compound; space group; system; functional; remark; formation energy [eV per atom]
CuAl0.125Ga0.875S2; I-42d; randomly substituted solid solution; DFT (r2SCAN); -; -0.7
Ti0.5Hf0.5Si2; Cmcm; randomly substituted solid solution; DFT (r2SCAN); -; -0.5
trigonal HfPoS; P3m1; -; r2SCAN+rVV10; -; -1.2
trigonal In2O9Sc4; P-3c1; -; DFT (r2SCAN); -; -3.1
monoclinic O9Sr3W2; C2/c; -; DFT (r2SCAN); -; -2.9
Sc0.75Zr0.25Au3; Pmmn; random alloy; DFT (r2SCAN); -; -0.7
ZnSeS (63.6% S); F-43m; randomly substituted solid solution; DFT (r2SCAN); -; -0.9
orthorhombic Mg2Se4Si; Pnma; -; DFT (r2SCAN); -; -1.1
ZnSi0.75Ge0.25N2; Pna21; randomly substituted solid solution; DFT (r2SCAN); -; -0.8
monoclinic Mn2O6Ti; C2/m; -; r2SCAN+U+rVV10; -; -2.2
Nb0.75W0.25S2; R3m; randomly substituted solid solution; r2SCAN+rVV10; The cell didn't keep the structure that is given, since the atoms of one kind of site moved 0.49 Å together, its atoms lie 0.40 Å (rms) from their sites and it was strained by 18%, so its values are those of a distorted form; -1.1
tetragonal Al4GdMo2; I4/mmm; -; DFT (r2SCAN); -; -0.4
Cu2Cd0.917Mg0.083SiSe4; Pmn21; randomly substituted solid solution; DFT (r2SCAN); -; -0.5
tetragonal GeRuSr; P4/nmm; -; r2SCAN+rVV10; -; -0.5
Cd0.758Pb0.242Te; Cm; randomly substituted solid solution; r2SCAN+rVV10; The cell didn't keep the structure that is given, since its atoms moved up to 1.9 Å from their sites and it was strained by 10%, so its values are those of a distorted form; -0.4
HfS1.778Se0.222; P-3m1; random alloy; r2SCAN+rVV10; -; -1.8